Calculated properties

Crystal & Symmetry & Method & Vibrational free energy F_vib at T = 50 K [meV per atom] & Vibrational free energy F_vib at T = 100 K [meV per atom] & Vibrational free energy F_vib at T = 200 K [meV per atom] & Vibrational free energy F_vib at T = 298 K [meV per atom] & Vibrational free energy F_vib at T = 600 K [meV per atom] & Vibrational free energy F_vib at T = 1000 K [meV per atom] \\
\hline
Ga2TeSe2 & I41md & r²SCAN+rVV10 & 27 & 21 & -3 & -38 & -187 & -446 \\
BaY2ZnO5 & Pnma & r2SCAN meta-GGA & 52 & 50 & 39 & 19 & -82 & -273 \\
Mg2NiNb2O8 & C2/c & r²SCAN+U & 72 & 71 & 64 & 50 & -27 & -185 \\
CaBi2SnO8 & Cmmm & r2SCAN meta-GGA & 62 & 60 & 49 & 31 & -61 & -240 \\
Ba4AgCuO6 & Cmcm & r2SCAN meta-GGA & 43 & 40 & 23 & -3 & -122 & -339 \\
Cs3MnH5 & I4/mcm & r2SCAN meta-GGA & 76 & 71 & 51 & 23 & -95 & -304 \\
WTeO6 & R-3 & r2SCAN meta-GGA & 76 & 75 & 68 & 54 & -23 & -179 \\
Sr2Mn3Sb2O2 & I4/mmm & r2SCAN meta-GGA & 32 & 28 & 9 & -21 & -155 & -392 \\
Ba2CaGa2As4 & C2/m & r²SCAN+rVV10 & 24 & 19 & -5 & -41 & -193 & -454 \\
AgCrF4 & P21/c & r²SCAN+U & 49 & 46 & 30 & 5 & -109 & -318 \\
C7H6CuN4 & Cmcm & r²SCAN+rVV10 & 197 & 196 & 192 & 184 & 140 & 44 \\
Sb4Se3S3 & Pmc21 & r²SCAN+rVV10 & 25 & 19 & -6 & -41 & -195 & -458 \\
CoBr2 & P-3m1 & r²SCAN+U+rVV10 & 23 & 18 & -6 & -41 & -194 & -456 \\
PdP2 & C2/c & r2SCAN meta-GGA & 52 & 50 & 39 & 20 & -79 & -267 \\
CsAu3S2 & P-3m1 & r²SCAN+rVV10 & 23 & 13 & -19 & -63 & -238 & -531 \\
Y3Mg7Ru & P63/mmc & r2SCAN meta-GGA & 29 & 25 & 6 & -24 & -161 & -401 \\
L10 MgIn & - & r2SCAN meta-GGA & 22 & 16 & -9 & -46 & -204 & -472 \\
FeCo4Al5 & P4/mmm & r2SCAN meta-GGA & 52 & 51 & 42 & 25 & -68 & -249 \\
Cu2HgO4 & I41/a & r2SCAN meta-GGA & 64 & 61 & 50 & 32 & -61 & -240 \\
Cu2CdSiSe3S & Cm & r2SCAN meta-GGA & 32 & 27 & 6 & -25 & -164 & -407 \\
AgScZrSe4 & Imma & r²SCAN+rVV10 & 26 & 21 & -2 & -36 & -184 & -440 \\
In6MoO12 & R-3 & r2SCAN meta-GGA & 61 & 59 & 49 & 30 & -63 & -242 \\
CuHg2GaTe4 & I-42m & r²SCAN+rVV10 & 18 & 9 & -22 & -65 & -242 & -536 \\
BaPtTe & P63/mmc & r²SCAN+rVV10 & 15 & 7 & -26 & -70 & -250 & -549 \\